DFT results

Rh1 Ru1 Sb1 Sc1 (space group F-43m, #216) by r2SCAN => CIELAB lightness 75, CIELAB a* 0.00, colour coordinate b* 1, C* value in CIELAB color space 1
Y4MgPdZn2 (space group R-3m) by r2SCAN => CIELAB lightness 75, CIELAB a* 1, colour coordinate b* -1, C* value in CIELAB color space 1
Cu2 Ga1 Ge1 Y1 (space group P4/nmm, #129) by r2SCAN => CIELAB lightness 74, CIELAB a* 0.00, colour coordinate b* 2, C* value in CIELAB color space 2
Ag4 La3 Si2 (space group C2/m, #12) by r2SCAN => CIELAB lightness 75, CIELAB a* 2, colour coordinate b* 3, C* value in CIELAB color space 4
Ca2 N4 Ta1 Ti1 (space group P2/m, #10) by r2SCAN => CIELAB lightness 58, CIELAB a* -7, colour coordinate b* -8, C* value in CIELAB color space 11
LaMgPt2Al (space group I-4m2) by r2SCAN => CIELAB lightness 79, CIELAB a* 2, colour coordinate b* 19, C* value in CIELAB color space 19
Ag1 Au1 Pd6 (space group P4/mmm, #123) by r2SCAN => CIELAB lightness 84, CIELAB a* 0.00, colour coordinate b* 4, C* value in CIELAB color space 4
P1 Sn1 Zr2 (space group R3m, #160) by r2SCAN => CIELAB lightness 76, CIELAB a* -2, colour coordinate b* 1, C* value in CIELAB color space 2
La2Pt4GaP3 (space group P-4m2) by r2SCAN => CIELAB lightness 72, CIELAB a* 3, colour coordinate b* 1, C* value in CIELAB color space 3
VIr3 (space group Pmmn) by r2SCAN => CIELAB lightness 85, CIELAB a* -1, colour coordinate b* -2, C* value in CIELAB color space 2
Ir4 Si3 Y2 Zn1 (space group P-4m2, #115) by r2SCAN => CIELAB lightness 78, CIELAB a* -1, colour coordinate b* 1, C* value in CIELAB color space 2
Sc5RhPd2 (space group Pbam) by r2SCAN => CIELAB lightness 74, CIELAB a* 5, colour coordinate b* 8, C* value in CIELAB color space 9
Ni2CuAl (space group I4/mmm) by r2SCAN => CIELAB lightness 80, CIELAB a* 2, colour coordinate b* 5, C* value in CIELAB color space 6
Al2 Rh1 (space group Fd-3m, #227) by r2SCAN => CIELAB lightness 79, CIELAB a* 0.00, colour coordinate b* 2, C* value in CIELAB color space 2
Ga3 Mg1 Zn1 (space group P2_1/m, #11) by r2SCAN => CIELAB lightness 92, CIELAB a* 0.00, colour coordinate b* 0.00, C* value in CIELAB color space 0.00
Al1 Mg1 Si1 (space group Pnma, #62) by r2SCAN => CIELAB lightness 79, CIELAB a* 2, colour coordinate b* -9, C* value in CIELAB color space 9